Calculations on O diffusion along the Σ5 (001) twist grain boundary in bcc Mo with r²SCAN (remark: this method missed its lab check) yield an Arrhenius activation energy for diffusion along [310], including any point-defect formation term of 1.06 eV and an Arrhenius activation energy for diffusion along [-130], including any point-defect formation term of 1.06 eV.